Computed values

According to DFT-r2SCAN, monoclinic Pb2Cd2STe3 [C2/m, #12] has a density of states within about 0.2 eV of the Fermi energy of 0.024 states/eV per atom.

According to mBEEF, tetragonal Sr-Sc-Pt-Ga compound Sr2ScPt4Ga3 [P-4m2, #115] has a density of states within about 0.2 eV of the Fermi energy of 0.452 states/eV per atom.

According to DFT-HSE06, Sr2RhCdN [P4/mmm] (+2% uniaxial strain along [001], other dimensions held) has a density of states within about 0.2 eV of the Fermi energy of 0.266 states/eV per atom.

According to DFT-PBEsol, tetragonal Co-Fe-Ni compound Co2FeNi3 [P4/mmm, #123] has a density of states within about 0.2 eV of the Fermi energy of 1.024 states/eV per atom, a spin polarization around the Fermi energy of -65.74 %, a maximum local spin moment of 2.487 μB, an orbital moment of the most magnetic element of 0.053 μB, a Voigt–Reuss–Hill shear modulus of 113.1 GPa and a VRH-averaged elastic modulus E of 291.0 GPa.

At the r2SCAN+SOC level, cubic Pt-Al compound Pt7Al [Fm-3m, #225] (remark: doubtful: the average over energy may be far from the value at the Fermi level itself, and can even change the other way) shows a density of states within about 0.2 eV of the Fermi energy of 0.943 states/eV per atom.

At the DFT-r2SCAN level, rhombohedral hafnium niobium tungsten carbide HfNb2WC3 [R3m, #160] (at 1.5 gigapascals) shows a density of states within about 0.2 eV of the Fermi energy of 0.348 states/eV per atom.

At the DFT-PBEsol level, tetragonal Ir-Ni-Cu-Al compound IrNi2Cu2Al5 [P4mm, #99] shows a density of states within about 0.2 eV of the Fermi energy of 0.274 states/eV per atom.

According to DFT-PBEsol, tetragonal Mg-Ta-Os compound MgTaOs2 [P4/mmm, #123] has a density of states within about 0.2 eV of the Fermi energy of 0.650 states/eV per atom, an avg. Fermi velocity v_F of 4.430 10⁵ m/s, a Voigt–Reuss–Hill shear modulus of 106.8 GPa, a VRH-averaged elastic modulus E of 274.9 GPa, an elastic stiffness constant C11 of 377.2 GPa and an elastic stiffness constant C12 of 174.3 GPa.

According to DFT-r2SCAN, hexagonal V-Zn compound VZn3 [P63/mmc, #194] (with the lattice vectors of VAu3) has a density of states within about 0.2 eV of the Fermi energy of 0.790 states/eV per atom and a maximum local spin moment of 2.552 μB.

According to MS2, Ti5TaSb2 [P-4m2] (+1% uniaxial strain along [001]) (remark: doubtful: the average over energy may be far from the value at the Fermi level itself, and can even change the other way) has a density of states within about 0.2 eV of the Fermi energy of 1.524 states/eV per atom.

According to SOGGA, tetragonal La-Zn-Sn compound La2Zn5Sn3 [P-4m2, #115] has a density of states within about 0.2 eV of the Fermi energy of 0.296 states/eV per atom.

According to DFT-PBEsol, VPt [P4/nmm] has a density of states within about 0.2 eV of the Fermi energy of 0.856 states/eV per atom and an avg. Fermi velocity v_F of 3.483 10⁵ m/s.

According to r2SCAN-L, tetragonal Ta-W-Mo compound TaW5Mo4 [P4/mmm, #123] (-1.5% biaxial strain parallel to (001)) (remark: doubtful) has a density of states within about 0.2 eV of the Fermi energy of 0.521 states/eV per atom.

According to OFR2, trigonal lithium hafnium chloride LiHf2Cl6 [P-31m, #162] (at 2 gigapascals) has a density of states within about 0.2 eV of the Fermi energy of 0.756 states/eV per atom.

According to DFT-r2SCAN, tetragonal barium silver tin phosphide Ba2Ag4Sn3P [P-4m2, #115] has a density of states within about 0.2 eV of the Fermi energy of 0.409 states/eV per atom.

At the DFT (LDA) level, hexagonal chromium iron nitride Cr2FeN [P63/mmc, #194] shows a density of states within about 0.2 eV of the Fermi energy of 0.928 states/eV per atom, a Voigt–Reuss–Hill shear modulus of 146.2 GPa, a VRH-averaged elastic modulus E of 381.0 GPa, an elastic stiffness constant C11 of 526.2 GPa, an elastic stiffness constant C12 of 171.4 GPa and an elastic stiffness constant C13 of 229.1 GPa.

At the DFT-r2SCAN level, 1T-niobium disulfide [P-3m1, #164] shows a density of states within about 0.2 eV of the Fermi energy of 0.606 states/eV per atom and an avg. Fermi velocity v_F of 4.476 10⁵ m/s.

At the DFT-r2SCAN level, Ti3Mo4 [I4/mmm] (at 10 GPa) shows a density of states within about 0.2 eV of the Fermi energy of 0.972 states/eV per atom.

At the rMS-RPBEl level, Y2P [P4/nmm] shows a density of states within about 0.2 eV of the Fermi energy of 0.667 states/eV per atom.

According to DFT-HSE06, Fe3Pt4In [Pmmm] has a density of states within about 0.2 eV of the Fermi energy of 0.283 states/eV per atom, a spin polarization around the Fermi energy of -27.35 % and a maximum local spin moment of 3.544 μB.

According to AM05, Pd2CoSn [F-43m] has a density of states within about 0.2 eV of the Fermi energy of 1.282 states/eV per atom, an avg. Fermi velocity v_F of 2.498 10⁵ m/s, a spin polarization around the Fermi energy of -64.56 % and a maximum local spin moment of 1.284 μB.

According to AM05, rhombohedral Ag-Pb compound Ag4Pb [R-3m, #166] has a density of states within about 0.2 eV of the Fermi energy of 0.280 states/eV per atom.

According to MGGAC, orthorhombic Pt-Co-Ni compound PtCo4Ni3 [Pmm2, #25] has a density of states within about 0.2 eV of the Fermi energy of 0.821 states/eV per atom, a spin polarization around the Fermi energy of -67.95 % and a maximum local spin moment of 2.043 μB.

According to DFT-PBEsol, Zr2Pt6B [Fm-3m] has a density of states within about 0.2 eV of the Fermi energy of 1.117 states/eV per atom.

According to DFT-r2SCAN, tetragonal Cs3O4F [I4/mmm, #139] (with the lattice vectors of Rb3O4F) has a density of states within about 0.2 eV of the Fermi energy of 1.107 states/eV per atom.

According to DFT-r2SCAN, tetragonal indium copper iron telluride InCuFe2Te4 [I-42m, #121] has a density of states within about 0.2 eV of the Fermi energy of 0.198 states/eV per atom and a maximum local spin moment of 3.126 μB.

According to DFT-r2SCAN, cubic Ta-Co-Cu compound TaCo4Cu [F-43m, #216] has a density of states within about 0.2 eV of the Fermi energy of 0.988 states/eV per atom, a spin polarization around the Fermi energy of -60.15 % and a maximum local spin moment of 1.693 μB.

According to MS-PBEl, monoclinic Y2Mn2CSi2 [C2/m, #12] (treated as non-magnetic) has a density of states within about 0.2 eV of the Fermi energy of 0.686 states/eV per atom.

At the DFT (LDA) level, tetragonal Sc-Ti-W-Al compound Sc2Ti2WAl3 [I-4m2, #119] shows a density of states within about 0.2 eV of the Fermi energy of 0.615 states/eV per atom.

According to DFT-r2SCAN, tetragonal Ir-Cu compound Ir5Cu [P4/mmm, #123] has a density of states within about 0.2 eV of the Fermi energy of 0.912 states/eV per atom.

According to r2SCAN+rVV10, trigonal WV2S4Se2 [P3m1, #156] has a density of states within about 0.2 eV of the Fermi energy of 0.234 states/eV per atom, a spin polarization around the Fermi energy of -48.39 % and a maximum local spin moment of 1.031 μB.

According to DFT (LDA), cubic Mg-V-Rh compound MgVRh2 [Fm-3m, #225] has a density of states within about 0.2 eV of the Fermi energy of 1.199 states/eV per atom, an avg. Fermi velocity v_F of 1.984 10⁵ m/s, a spin polarization around the Fermi energy of 38.71 % and a maximum local spin moment of 0.416 μB.